Calculated properties

[r²SCAN] TaVGa (Imma): net magnetization = 0.00 μB per atom
[PBEsol+DMFT at 600 K with a fixed double counting, paramagnetic] Mn3Co4Al (I4/mmm): gap in the paramagnetic DMFT spectral function = 0.0 eV, largest single-axis instantaneous local moment from dynamical mean-field theory = 3.49 μ_B, maximum single-axis long-lived local moment of the paramagnetic phase from DMFT = 3.28 μ_B
[r2SCAN+rVV10] SrLa2Al2O7 (Cmmm): compression modulus = 182 GPa; vs measured: SrLa2Al2O7 (I4/mmm): bulk modulus = 137 GPa
[r2SCAN+rVV10] Rb2Te2 (110) (Pbam): surface energy γ = 0.32 J/m2
[r²SCAN] Ba2PaBi3 (C2/m): compression modulus = 38 GPa
[r2SCAN+U] Cu3MgV4O14 (P1): compression modulus = 74 GPa
[r²SCAN] CaAl2Se2S2 (Ama2), (211) surface: surface energy γ = 0.48 J/m2
[r2SCAN+rVV10] pyrite-type MgSe2 (Pa-3): crystallographic density Dx = 4.53 g/cm3, energy relative to competing phases = -23 meV/atom, atomisation energy per atom = 3.40 eV atom⁻¹
[r2SCAN+rVV10] BaSn3S4 (Pm), (110) surface (remark: perhaps lowered by a distortion): surface energy γ = 0.44 J/m2
[r²SCAN] CaNiBN (P4/nmm): volume = 11.7 A^3/atom
[PBEsol+DMFT at 600 K, paramagnetic] YNi4O8 (R-3m), double counting: following, bands: pbesol, kelvin: 600: gap in the paramagnetic DMFT spectral function = 0.0 eV, DMFT local moment m_loc on long timescales = 1.83 μ_B, DMFT local moment μ_loc (instantaneous) = 1.877 μ_B
[vdW-DF3-opt2] HfSe5 (Cmcm): formation enthalpy = -0.67 eV atom⁻¹